DFT results

Formula, Symmetry, Method, Phonon energy below which half of the resistivity at 77 K lies [meV]
Ga9La2Ru5, "I4/mmm, No. 139", r²SCAN, 14
GaSnSr, "P63/mmc, No. 194", r²SCAN, 6.3
LaSn, "Cmcm, No. 63", r²SCAN, 10
NbPV, "Pnma, No. 62", r²SCAN, 19
Ga3Pt2RuSc3, "P-62m, No. 189", r²SCAN, 12
L21 Ni2ScSn, -, r²SCAN, 11
B2LaRh3, "P6/mmm, No. 191", r²SCAN, 9.7
Al2Si2Tb, "P-3m1, No. 164", r²SCAN, 11